Simulation summary

Task: estimate the r2SCAN meta-GGA result for substitutional F at the O site in amorphous InGaZnO4 quenched at 270 K/ps (at an O site originally bonded to Ga at 1.80 Å, In at 2.16 Å, In at 2.17 Å) (remark: a learned potential made the glass; not checked against measurements; one site in one model; one of its charges may have a lower form; includes a lasting rearrangement of the glass; in a larger cell the conduction band may take its electrons).
Answer: Ec − ε(+1/−1) -0.62 eV

Task: estimate the DD-PBE0 result for a-In-Ga-Zn-O (In:Ga:Zn = 5:1:3) containing an O_i defect (at a site where it rests at charge 0 as a peroxide ion, with O bonded to Zn at 2.03 Å, In at 2.18 Å, In at 2.65 Å, and O bonded to In at 2.10 Å, In at 2.16 Å) (remark: a learned potential made the glass; not checked against measurements, and a related check on crystals missed; a single hole may be bound too weakly; one site in one model).
Answer: Ec − ε(0/−1) 0.86 eV